crystal  symmetry  system  method  remark  result  expt.
Mg₇MnO₈  P4/mmm  -0.5% strain applied along the [110] axis  DFT (r2SCAN)  -  unit cell dimension a 4.223 Å; cell length c 8.483 Å; ρ_calc 3.875 g/cm^3; average nearest-neighbour interatomic distance 2.096 Å; d_min(O–first shell) 2.048 Å; maximum first-shell O–neighbour separation r_max 2.194 Å  -
LaPtSbO₆  P3̄1m  -  DFT (PBEsol)  -  hole effective mass (harmonic mean over directions) 2.575 mₑ; ΔE vs. P312 order 52.14 meV/atom  -
VTi₂S₂Se₄  P3m1  at the lattice parameters of TaTi₂S₂Se₄  DFT (r2SCAN)  -  net magnetic moment μ 0.12 μB/atom  -
simple cubic tin  -  -  vdW-DF3-opt2  -  theoretical energy band gap 0.00 eV  Sn (α, Fd-3m): band gap = 0.0 eV (300 K)
Mg₄IrPtAl₂  P6̄m2  -  DFT (PBEsol)  -  electronic DOS in a window of about ±0.2 eV centered on the Fermi energy 0.441 states/eV per atom; G_VRH 49.41 GPa; Hill-averaged Young's modulus 127.1 GPa; elastic stiffness constant C11 187.4 GPa; elastic stiffness constant C12 94.27 GPa; elastic stiffness constant C13 56.39 GPa  -
SnSiO₃  Cmcm  -  MGGAC  -  theoretical Eg (direct) 0.794 eV  -
COSe  R3m  P = 4 GPa  HSE06+D3  -  volume 18.3 Å3/atom  -
TiCoAl₂  P4/mmm  -  hybrid DFT (HSE06)  -  theoretical energy band gap 0.00 eV  -
Ga₂AlSb₃  Cm  -  DFT (PBEsol)  doubtful: the gap is so narrow that the bands may be inverted  hole effective mass (harmonic mean over directions) 0.053 mₑ  -
CaBi₂S₄  R3̄m  -  N12-SX  -  theoretical Eg (direct) 2.033 eV  -
MgSc₂TiO  P4/mmm  -  MACE-MPA-0 (machine-learned potential)  -  B0 98 GPa  -
Cu2Ge  P-62m  -  DFT (PBEsol)  -  ΔHf 0.14 eV/atom  -
SrPb₃Po₄  Pm3̄m  -  vdW-DF-C09  -  hole effective mass (harmonic mean over directions) 0.147 mₑ; G_VRH 22.57 GPa; Hill-averaged Young's modulus 57.00 GPa; elastic stiffness constant C11 114.5 GPa; elastic stiffness constant C12 2.81 GPa  -
Ag₃Te₆BrCl₂  P1  -  DFT (PBEsol)  -  ρ_calc 6.068 g/cm^3; average nearest-neighbour interatomic distance 2.749 Å; unit cell dimension a 6.295 Å; b-axis lattice constant 6.678 Å; cell length c 8.769 Å; average Ag-site bond length (4 nearest neighbors) 2.719 Å  -
Pd₉AgBi₂  P4/mmm  P = 2 GPa  r²SCAN-L  -  theoretical energy band gap 0.00 eV  -
Ti₄CoSe₈  C2/m  -  PBEsol+DMFT  -  theoretical energy band gap 0.00 eV  -